Computed values

Compound & System & Theory & Remark & d$_{avg}$ of the bonds involved in the stretching mode [Å] \\
\hline
α-cristobalite SiO$_2$(101) with a single-silanol density of 4.9 nm⁻² & band of the O-H stretch of weakly hydrogen-bonded OH bonded to Si (the higher in wavenumber of 2 such; one mode per cell) at the reacting site before the step O-H* + Ir(MeCp)(chd) → O-Ir(chd)* + MeCpH (chd = 1,3-cyclohexadiene), 1.6 nm² cell & PBEsol & - & 0.979 \\
otherwise Cl-covered Si(001)-2×1 & band of the symmetric Si-Cl stretch of Cl bonded to Si (mixed with the Si-Si stretch of SiH bonded to two Cl and Si; one mode per cell) at the reacting site after the step SiHCl3(g) → SiHCl2* + Cl* (at the two atoms of one dimer (bare Si and bare Si)), 2.4 nm² cell & rev-vdW-DF2 & the product may have lower forms & 2.054 \\